Simulation summary

Crystal; Symmetry; Case; Functional; Remark; Result
zinc-blende Ge0.5Si0.5; -; Ca substituting for Si (Ca(Si)), ordered structure, charge state -2, off-center Ca, free-carrier scattering neglected, defect concentration 1 × 10²⁰ cm⁻³; HSE06 (partly with r²SCAN force constants) + T-matrix and Boltzmann transport; "the same calculation in r2SCAN missed its lab check on dopants that give free carriers; from a small supercell, whose images affect the defect strongly; the real, disordered material conducts heat much less well"; "⟨τph-def⁻¹⟩ at 0.5 THz (IFC perturbation only) 0.067 ns⁻¹; ⟨τph-def⁻¹⟩ at 1 THz (IFC perturbation only) 1.3 ns⁻¹; ⟨τph-def⁻¹⟩ at 1.5 THz (IFC perturbation only) 12 ns⁻¹; ⟨τph-def⁻¹⟩ at 2 THz (IFC perturbation only) 210 ns⁻¹; ⟨τph-def⁻¹⟩ at 3 THz (IFC perturbation only) 130 ns⁻¹; ⟨τph-def⁻¹⟩ at 4 THz (IFC perturbation only) 98 ns⁻¹"
cubic BAs; F-43m; interstitial N, charge +1, no free-carrier scattering, 1e20 defects/cm³; r²SCAN + T-matrix and Boltzmann transport; "this method missed its lab check on dopants that give free carriers; rough, as an atom is too loosely held to be harmonic"; "⟨τph-def⁻¹⟩ at 1.5 THz (IFC perturbation only) 0.69 ns⁻¹; ⟨τph-def⁻¹⟩ at 2 THz (IFC perturbation only) 2.7 ns⁻¹; ⟨τph-def⁻¹⟩ at 3 THz (IFC perturbation only) 32 ns⁻¹; ⟨τph-def⁻¹⟩ at 4 THz (IFC perturbation only) 120 ns⁻¹; ⟨τph-def⁻¹⟩ at 6 THz (IFC perturbation only) 50 ns⁻¹; ⟨τph-def⁻¹⟩ at 8 THz (IFC perturbation only) 34 ns⁻¹"
4H-silicon carbide; -; As substituting for C (As(C)), polytype 4H, site C_h, q = +1, N_def = 1E20 cm^-3, carrier scattering excluded; HSE06 (partly with r²SCAN force constants) + T-matrix and Boltzmann transport; "the same calculation in r2SCAN missed its lab check on dopants that give free carriers; the defect's scattering is probably a little low"; "⟨τph-def⁻¹⟩ at 2 THz (IFC perturbation only) 0.046 ns⁻¹; ⟨τph-def⁻¹⟩ at 3 THz (IFC perturbation only) 0.25 ns⁻¹; ⟨τph-def⁻¹⟩ at 4 THz (IFC perturbation only) 0.86 ns⁻¹; ⟨τph-def⁻¹⟩ at 6 THz (IFC perturbation only) 6.5 ns⁻¹; ⟨τph-def⁻¹⟩ at 8 THz (IFC perturbation only) 80 ns⁻¹; ⟨τph-def⁻¹⟩ at 12 THz (IFC perturbation only) 59 ns⁻¹"
β-gallia; C2/m; Cu interstitial (Cu(i)), defects of charge +1 at 1 × 10²⁰ cm⁻³, no scattering by free electrons or holes; r²SCAN + T-matrix and Boltzmann transport; "this method missed its lab check on dopants that give free carriers; the defect's scattering is probably a little low; the longest shear waves are probably too slow"; ⟨τph-def⁻¹⟩ at 1 THz (IFC perturbation only) 0.34 ns⁻¹